Simulation summary

With TM, we obtain for a neutral Ga vacancy (site 2 of 2) in trigonal Sc$_9$Ga$_3$O$_2$ (space group P$\bar{3}$m1) (28-atom simulation cell) an electronic DOS in a window of about ±0.4 eV centered on the Fermi energy of 0.945 states/eV per atom.
Calculations on the (010) surface of CdSiN2 (space group Pna21) (6.7 Å film) with DFT-LDA yield an ionization potential (IP) of 6.0 eV.
With HSE06+D3(BJ), we obtain for a neutral Pt vacancy (site 2 of 5) in Pt5S4Se5Te (space group P3m1) (45-atom cell) an electronic DOS in a window of about ±0.4 eV centered on the Fermi energy of 0.216 states/eV per atom.
Calculations on Ni9Hf4Ti5 (space group P31m) with MACE-MPA-0 (machine-learned potential) yield an E$_{form}$ of -0.4 eV atom⁻¹.